Computed values

1. ordered AlAs0.5Sb0.5 (No. 160), -1% uniaxial strain along [11-20]: PBEsol lowest zone-center optical phonon frequency (negative if imaginary) 55.20 cm⁻¹, orientation-averaged phonon thermal conductivity at 300 K 32.49 W/(m K), lattice thermal conductivity perpendicular to the c axis at 300 K 35.00 W/(m K), c-axis phonon thermal conductivity κph at T = 300 K 27.47 W/(m K), κl,avg (300 K, no isotope scattering) 32.97 W/(m K)
2. AsFCl2 (No. 8), at 4.5 GPa: DD-RSH-CAM calculated VBM–CBM gap 4.8 eV
3. Hf2W2N3 (No. 44): AM05 D(E) averaged from about 0.2 eV below to about 0.2 eV above EF 0.474 states/eV per atom
4. NiCuAl (No. 74): SOGGA V/N 12 Å³/atom